Computed values

Crystal  System  Theory  Remark  Electromechanical coupling coefficient k_t² [%]
Al0.83Sc0.17N (wurtzite), O content 6.25% of anion sites, compensating cation vacancies 2.08% of cation sites  zero external stress, random alloy modelled by one Al39Sc8N45O3 SQS  DFT (LDA)  the same calculation in r2SCAN+rVV10 missed its lab check  17.0
wurtzite Al0.75Sc0.25N with 18.8% Zn on the cation sublattice compensated by V_N on 6.25% of N sites  zero external stress, random alloy modelled by one Al27Sc12Zn9N45 SQS  DFT (LDA)  the same calculation in r2SCAN+rVV10 missed its lab check  21.6
w-ZnO with 4.17% Si and 4.17% compensating vacancies on the cation sublattice  zero external stress, random alloy modelled by one Zn44Si2O48 SQS  DFT (LDA)  not checked against measurements  7.3
Zn/Ti co-substituted wurtzite Al0.67Sc0.33N with cation-site fractions of 2.08% Zn and 2.08% Ti  zero external stress, random alloy modelled by one Al30Sc16TiZnN48 SQS  DFT-HSE06  the same calculation in r2SCAN+rVV10 missed its lab check  22.9
Ca/Hf co-substituted wurtzite Al0.75Sc0.25N with cation-site fractions of 2.08% Ca and 2.08% Hf  zero external stress, random alloy modelled by one Al34Sc12HfCaN48 SQS  DFT-HSE06  the same calculation in r2SCAN+rVV10 missed its lab check  16.3
scandium-doped wurtzite GaN (12.5% of cation sites)  zero external stress, random alloy modelled by one Ga42Sc6N48 SQS  DFT-PBEsol  not checked against measurements  3.1
indium-doped wurtzite Ga0.75Sc0.25N (2.08% of cation sites)  zero external stress, random alloy modelled by one Ga35Sc12InN48 SQS  DFT (LDA)  not checked against measurements  7.4
magnesium-doped wurtzite ZnO (66.7% of cation sites)  (0001) layer biaxially strained by +1%, one Mg32Zn16O48 quasirandom cell, no configurational averaging  DFT-r2SCAN  not checked against measurements  26.1
wurtzite Al0.67Sc0.33N with Gd on 2.08% of the cation sites  stress-free, one quasi-random Al31Sc16GdN48 cell  DFT-PBEsol  the same calculation in r2SCAN+rVV10 missed its lab check  24.3
wurtzite ZnO:Mg with 50% cation substitution and Mg columns running along the c axis  relaxed lattice, Zn24Mg24O48 simulation cell  DFT (LDA)  not checked against measurements  14.9
wurtzite AlN with Zn on 8.33% of the cation sites and Si on 8.33% of the cation sites  (0001) film at -3% biaxial strain, one quasi-random Al40Zn4Si4N48 cell  DFT-PBEsol  the same calculation in r2SCAN+rVV10 missed its lab check  2.5
boron-doped wurtzite AlN (16.7% of cation sites)  (0001) layer biaxially strained by +3%, one Al40B8N48 quasirandom cell, no configurational averaging  DFT-r2SCAN  the same calculation in r2SCAN+rVV10 missed its lab check  13.3
Zn/Hf co-substituted wurtzite Al0.75Sc0.25N with cation-site fractions of 8.33% Zn and 8.33% Hf  zero external stress, random alloy modelled by one Al28Sc12Hf4Zn4N48 SQS  DFT-PBEsol  the same calculation in r2SCAN+rVV10 missed its lab check  24.0
scandium-doped wurtzite GaN (33.3% of cation sites)  zero external stress, random alloy modelled by one Ga32Sc16N48 SQS  DFT-HSE06  not checked against measurements  9.3
wurtzite GaN with In on 8.33% of the cation sites  (0001) film at +2% biaxial strain, one quasi-random Ga44In4N48 cell  DFT-PBEsol  not checked against measurements  3.0
wurtzite AlN with In on 33.3% of the cation sites  (0001) film at +3% biaxial strain, one quasi-random Al32In16N48 cell  DFT (LDA)  the same calculation in r2SCAN+rVV10 missed its lab check  12.2
wz-GaN  (0001)-oriented film, 0% biaxial strain  r2SCAN+rVV10  not checked against measurements  1.6
wurtzite-structure AlN with an overall cation-site Y fraction of 8.33% and the dopants filling adjacent cation layers along c in turn  relaxed lattice, Al44Y4N48 simulation cell  DFT (LDA)  the same calculation in r2SCAN+rVV10 missed its lab check  9.0
Ga/Lu co-substituted wurtzite AlN with cation-site fractions of 4.17% Ga and 4.17% Lu  zero external stress, random alloy modelled by one Al44Ga2Lu2N48 SQS  r2SCAN+rVV10  this method missed its lab check  7.2
Be/Sn co-substituted wurtzite AlN with cation-site fractions of 25% Be and 25% Sn  zero external stress, random alloy modelled by one Al24Be12Sn12N48 SQS  DFT-HSE06  the same calculation in r2SCAN+rVV10 missed its lab check  7.0
lutetium-doped wurtzite AlN (8.33% of cation sites)  (0001) layer biaxially strained by -1%, one Al44Lu4N48 quasirandom cell, no configurational averaging  DFT-PBEsol  the same calculation in r2SCAN+rVV10 missed its lab check  7.4
w-Zn0.67Mg0.33O with 2.08% Sn and 2.08% compensating vacancies on the cation sublattice  zero external stress, random alloy modelled by one Zn30Mg16SnO48 SQS  r2SCAN+rVV10  not checked against measurements; linear only in small strains; functionals disagree widely  37.3
Li/Ta co-substituted wurtzite GaN with cation-site fractions of 12.5% Li and 12.5% Ta  zero external stress, random alloy modelled by one Ga36Li6Ta6N48 SQS  DFT (LDA)  not checked against measurements; the gap is narrow, which makes responses unsure; functionals disagree widely  0.0
w-Al0.67Sc0.33N with 12.5% Si and 4.17% compensating vacancies on the cation sublattice  zero external stress, random alloy modelled by one Al24Sc16Si6N48 SQS  DFT-PBEsol  the same calculation in r2SCAN+rVV10 missed its lab check  17.9
Mg/Hf co-substituted wurtzite Al0.67Sc0.33N with cation-site fractions of 2.08% Mg and 2.08% Hf  zero external stress, random alloy modelled by one Al30Sc16HfMgN48 SQS  DFT-HSE06  the same calculation in r2SCAN+rVV10 missed its lab check  22.9
Mg/Ta co-substituted wurtzite GaN with cation-site fractions of 8.33% Mg and 4.17% Ta  zero external stress, random alloy modelled by one Ga42Mg4Ta2N48 SQS  DFT-HSE06  not checked against measurements  2.4
Ca/Ge co-substituted wurtzite GaN with cation-site fractions of 16.7% Ca and 16.7% Ge  zero external stress, random alloy modelled by one Ga32Ca8Ge8N48 SQS  DFT-HSE06  not checked against measurements  2.1
lanthanum-doped wurtzite GaN (33.3% of cation sites)  (0001) layer biaxially strained by 0%, one Ga32La16N48 quasirandom cell, no configurational averaging  DFT (LDA)  not checked against measurements  3.3
yttrium-doped wurtzite Al0.67Sc0.33N (4.17% of cation sites)  zero external stress, random alloy modelled by one Al30Sc16Y2N48 SQS  DFT-PBEsol  the same calculation in r2SCAN+rVV10 missed its lab check  26.2
wurtzite AlN with Zn on 8.33% of the cation sites and Ti on 8.33% of the cation sites  (0001) film at +1% biaxial strain, one quasi-random Al40Zn4Ti4N48 cell  DFT (LDA)  the same calculation in r2SCAN+rVV10 missed its lab check  13.1
wurtzite AlN with Sc on 33.3% of the cation sites, with the dopants filling whole columns along c  stress-free, Al32Sc16N48 cell  r2SCAN+rVV10  this method missed its lab check  18.7
In/Y co-substituted wurtzite AlN with cation-site fractions of 12.5% In and 12.5% Y  zero external stress, random alloy modelled by one Al36In6Y6N48 SQS  r2SCAN+rVV10  this method missed its lab check  9.0